tetragonal Al1 Cu2 Ga1 S4 (#82) / r2SCAN meta-GGA / second-order elastic constant C16 0.3 GPa
monoclinic La2 Li1 Nb1 O6 (#14), hole transport / HSE06+SOC / Seebeck coefficient α for a doping density of 1e+18/cm³ at 600 K 828 μV K⁻¹ / Seebeck coefficient α for a doping density of 1e+19/cm³ at 600 K 629 μV K⁻¹ / Seebeck coefficient α for a doping density of 1e+20/cm³ at 600 K 431 μV K⁻¹ / Seebeck coefficient α for a doping density of 1e+21/cm³ at 600 K 232 μV K⁻¹
Mo3B2 (P4/mbm) / r2SCAN meta-GGA (remark: without LO-TO splitting) / top zone-centre optical mode 625 cm-1
monoclinic Al7 B1 N8 (#8) / r2SCAN meta-GGA / average static dielectric constant 9.2 / average polar optical phonon energy ħω_po 109 meV / mean phonon frequency 68 meV